Crystal; Symmetry; Functional; Reflectance (450 nm) [%]; Reflectance (550 nm) [%]; Reflectance (633 nm) [%]; Reflectance (650 nm) [%]
BaNi2Ga3; Cmcm, #63; r2SCAN; 49; 48; 50; 50
Sc4Cu2AgGa; R-3m, #166; r2SCAN; 41; 39; 44; 44
SrNiGe2Si; I4mm, #107; r2SCAN; 52; 50; 50; 51
Sr2ScPt4Al3; P-4m2, #115; r2SCAN; 45; 50; 62; 61
LaMgCuSn2; I-4m2, #119; r2SCAN; 51; 54; 52; 52
Ag2ZnSnTe3S; Cm; r2SCAN+rVV10; 30; 28; 28; 28
La2ScAl3; R-3m; r2SCAN; 60; 58; 62; 62
Sc2RuGe; P4/mmm; r2SCAN; 49; 54; 57; 57
ZrRh2Ag; P4/mmm, #123; r2SCAN; 64; 60; 55; 54
Ti4NbB6; Cmmm; r2SCAN; 47; 50; 52; 52
LaPd4S2; P4_2/mnm, #136; r2SCAN; 44; 47; 51; 51
ZrTaRh2; Amm2; r2SCAN; 49; 53; 53; 52
Ba3Pd4Sn2; C2/m, #12; r2SCAN; 39; 44; 47; 47
Au5SnGe; P4/mmm, #123; r2SCAN; 62; 66; 69; 70
Ca5Au2Sn; I4/mcm, #140; r2SCAN; 49; 54; 55; 54
Y5Pd4Ag; P4/mmm, #123; r2SCAN; 33; 46; 57; 60